Ir (No. 225), (5 -1 1) surface plane, unreconstructed (100) vicinal; DFT-PBEsol (remark: not checked against measurements); work function 5.46 eV
Ru (P63/mmc), (30-34) surface, unreconstructed, terrace ending in a close pair of planes, vicinal to (10-11), second lowest-energy edge termination in PBEsol, whose least coordinated atom is Ru with 7 neighbours; DFT-PBEsol (remark: not checked against measurements); work function 4.89 eV; vs observed: Ru (hcp, P63/mmc): work function 4.52 eV (photoelectric)
CuAl2 (No. 140), (1 0 1) facet, outer planes as cut: Cu/Al/Al/Cu at depths of 0.0/0.3/1.5/1.9 Å, axes: 6.0 × 6.0 × 4.9 Å; r2SCAN+rVV10//rev-vdW-DF2 (remark: not checked against measurements); work function 4.29 eV
Cu(111) with a quarter monolayer of Cl; RPBE (remark: the added element's arrangement is assumed); work function 5.28 eV